According to PBE segregation energy in McLean's isotherm, copper–zirconium alloy (Zr content: 0.1%, grain size: 130 nm, boundary type: Σ5(310)) has a solute retained in the grain interiors of 0.012 at%.

According to PBE segregation energy in McLean's isotherm, Ag with 0.12% Sb, 80 nm grains and Σ5(100) twist boundaries has a solute retained in the grain interiors of 0.120 at%.